Compound; Symmetry; System; Theory; Remark; Result
orthorhombic Hf3Re; Immm, orthorhombic; -; PBEsol; -; "calculated density 15.44 g/cm^3; ΔE vs. competing phases -8 meV atom⁻¹; density of states at the Fermi energy 0.78 per eV per atom"
monoclinic Tm2MgTiO6; P21/c, monoclinic; -; r2SCAN (on a learned potential's structures, which DFT didn't relax again where its forces were small, with any size correction from that potential's own relaxations); -; migration energy E_m for 3D diffusion of H_i 0.71 eV
orthorhombic Ti5Os; Cmmm, orthorhombic; -; r2SCAN; -; computed band-gap energy 0.0 eV
trigonal LiGeSbTe3; P3m1, trigonal; neutral vacancy on the tellurium sublattice, at the Te-rich extreme; r2SCAN+rVV10; -; formation energy 1.7 eV
monoclinic FeAsO4; P21/c; (011) surface; r2SCAN+rVV10; about 0.6 eV less on a face of like energy; "electron affinity (semilocal DFT) 6.24 eV; semilocal IP 8.41 eV"
tetragonal CuSn2Sb3; I-4m2, tetragonal; -; r2SCAN+rVV10; -; magnetization M 0.0 μB per atom
Mg31Ru32GaP32; Cm; -; r2SCAN; -; magnetization M 0.0 μB per atom
CaV2O6; C2/m; -; GW (G₀W₀@r2SCAN); -; computed band-gap energy 5.1 eV
monoclinic MgV2O6; C2/m, monoclinic; substitutional copper impurity at the magnesium site; the study of a defect (r2SCAN, along one configuration coordinate); -; "FWHM of the defect emission band at 300 K 0.45 eV; Huang-Rhys factor of the defect 9.1"
monoclinic Ti8Mo2Ir; C2/m, monoclinic; -; r2SCAN; -; "Wulff shape elongation 1.03; flatness of the equilibrium crystal shape 1.01; Wulff area fraction of the main facet family 20 %; weighted surface energy γ̄ (Wulff shape) 2.21 J/m2; formation energy of a 5 nm nanoparticle 0.020 eV per atom; sphericity (Wulff construction) 0.96"
TcIr3; P63/mmc; (0001) surface; BEEF-vdW, on RPBE's structures; -; "adsorption energy ΔE_O calculated with the BEEF-vdW functional 0.07 eV; ΔE_CO* (BEEF-vdW) -1.69 eV; BEEF-vdW adsorption energy of O relative to that of CO 1.76 eV"
monoclinic InNbO4; P2/c, monoclinic; -; r2SCAN; -; optical dielectric constant calculated with r2SCAN 4.84